Computed values

| Compound | System | Method | Remark | Result |
|---|---|---|---|---|
| heavily doped SiGe (F-43m) with 3.7% substitution of Ge by Ga ([Ga] = 8.7×10²⁰ cm⁻³) | ordered alloy, neutral dopants in a periodic supercell, undoped r2SCAN lattice parameters, without SOC | HSE06 on r²SCAN geometries | not checked against measurements | E_VBM − EF of the pure host at equal hole concentration with a homogeneous compensating background charge 0.334 eV |
| dimerized Si(100) (2×1) with a single H chemisorbed on every dimer atom | one impact of a neutral 25 eV Ar atom, incident along the normal, on a line that passes 0.35 Å from H 1.4 Å above the top and 0.28 Å from Si at the top, slab at 0 K | r²SCAN molecular dynamics | not checked against measurements; a longer run might end differently; one trajectory, not a mean | number of the slab's bonds left broken (between the atoms that remain, after relaxing) 2; number of new bonds in the slab (between the atoms that remain, after relaxing) 2 |
| single layer of SnS-type GeSe | under -4% biaxial strain, relaxed from a polar initial structure | r²SCAN+rVV10 | not checked against measurements | lattice constant along the armchair (AC) axis 4.431 angstrom; lattice period along the zigzag axis 3.621 angstrom; out-of-plane distance Δz between the two surface atomic planes 2.57 angstrom; armchair component of the polar cation displacement 0.462 angstrom; 2D stress in the armchair direction (tensile positive) -2.04 N/m; stress along the zig-zag direction (2D, positive for tension) -3.54 N/m |
| free-standing (101) slab of nonpolar orthorhombic (Pbcn) ZrO2 with 8 cation layers | indexed with a = 5.0 Å, b = 5.6 Å, c = 5.2 Å, no adsorbates | PBEsol on r²SCAN+rVV10 geometries | not checked against measurements | energy of the parent bulk crystal relative to the bulk monoclinic (P21/c) phase 159.5 meV per cation |
| H-covered 4H-SiC(000-1) | reaction H* → H(g) (desorption of a radical) at a surface C atom, 0.98 nm² cell | r²SCAN+rVV10 | - | length of the C-H bond before it breaks 1.10 Å |
| a-In2O3 | O atom (bonded to 3 In; 2.75 Å from the defect) at interstitial H (charge +1; as a hydroxyl; nearest metals In at 2.7 Å, In at 2.7 Å, In at 2.7 Å, In at 2.8 Å and In at 2.9 Å) | LAK on r²SCAN geometries | such values missed their lab check; a learned potential made the glass | ¹⁷O quadrupolar coupling constant C_Q 2.27 MHz |
| near-interface Si dangling bond backed by three N, Si3N4 on the polar faces of Al0.25Ga0.75N | 5.1 Å into the amorphous Si3N4 from interface 2, the N face, (000-1), of Al0.25Ga0.75N against Si3N4, total charge 0, reaction: Si• + H2 → Si-H + H | LC-ωPBE | one path at one site in one model; not checked against measurements | activation energy of the forward reaction 0.44 eV; Ea,rev 0.24 eV; reaction energy 0.20 eV |
| reaction H2O* + F* → HF* + OH* on Ir(111) precovered with 13.6 F per nm² | supercell area of 1.03 nm² | harmonic transition-state theory on rev-vdW-DF2 | this method missed its lab check on clean surfaces' barriers; the barrier may be too low, as DFT didn't follow the whole path; may be too fast, as any rise to the separated fragments isn't counted | log10 of the forward rate constant in site⁻¹ s⁻¹ at 200 °C and unit coverages 7.3; log10 of the forward rate constant in site⁻¹ s⁻¹ at 300 °C and unit coverages 8.4; log10 of the forward rate constant in site⁻¹ s⁻¹ at 400 °C and unit coverages 9.1 |